Simulation summary

r2SCAN+rVV10 predicts that monoclinic (P21/c) HfO2 with Mg on 3.12% of the cation sites and compensating vacancies on 1.56% of the O sites (clamped to the polar phase's (001) plane at -2% biaxial strain, in its own lowest orientation, one quasi-random Hf31MgO63 cell) (remark: not checked against measurements) has an energy above the polar Pca2_1 film of -34.1 meV per formula unit. r2SCAN meta-GGA gives HfO₂ in the polar orthorhombic Pca2_1 phase (on a (111) polar-phase template at +2% epitaxial strain, each phase in its own minimum-energy orientation) (remark: not checked against measurements) an energy above the polar Pca2_1 film of 0.0 meV per formula unit. DFT (PBEsol) predicts that Al-doped antipolar orthorhombic Pbca ZrO₂ with 6.25% Al on the cation sites and 1.56% charge-compensating O vacancies on the O sites (in-plane lattice fixed to the polar phase's (111) plane at +2% biaxial strain, most stable orientation of this phase, one Zr₃₀Al₂O₆₃ special quasirandom structure) (remark: not checked against measurements; the polar phase is strongly distorted) has an energy above the polar Pca2_1 film of 34.2 meV per formula unit. r2SCAN+rVV10 predicts that antipolar orthorhombic (Pbca) HfO2 with Ba on 3.12% of the cation sites and compensating vacancies on 1.56% of the O sites (clamped to the polar phase's (111) plane at +1% biaxial strain, in its own lowest orientation, one quasi-random Hf31BaO63 cell) (remark: not checked against measurements) has an energy above the polar Pca2_1 film of -13.4 meV per formula unit. r2SCAN+rVV10 gives ZrO₂ in the polar orthorhombic Pca2_1 phase (on a (001) polar-phase template at +3% epitaxial strain, each phase in its own minimum-energy orientation) (remark: not checked against measurements) an energy above the polar Pca2_1 film of -19.7 meV per formula unit. r2SCAN+rVV10 predicts that orthorhombic antipolar HfO₂ (space group No. 61, Pbca) containing cerium on 6.25% of its cation sites (in-plane lattice fixed to the polar phase's (001) plane at 0% biaxial strain, most stable orientation of this phase, one Hf₃₀Ce₂O₆₄ special quasirandom structure) (remark: not checked against measurements) has an energy above the polar Pca2_1 film of -13.4 meV per formula unit. DFT-LDA predicts that m-phase Hf₀.₅Zr₀.₅O₂ (P21/c) with a titanium content of 6.25% of all cations (in-plane lattice fixed to the polar phase's (001) plane at -1% biaxial strain, most stable orientation of this phase, one Hf₁₅Zr₁₅Ti₂O₆₄ special quasirandom structure) (remark: not checked against measurements) has an energy above the polar Pca2_1 film of -40.4 meV per formula unit. DFT-LDA predicts that calcium-doped ZrO₂ in the polar Pca2_1 phase, Ca on 3.12% of cation sites with compensating V_O on 1.56% of O sites (in-plane lattice fixed to the polar phase's (001) plane at 0% biaxial strain, most stable orientation of this phase, one Zr₃₁CaO₆₃ special quasirandom structure) (remark: not checked against measurements) has an energy above the polar Pca2_1 film of 0.0 meV per formula unit.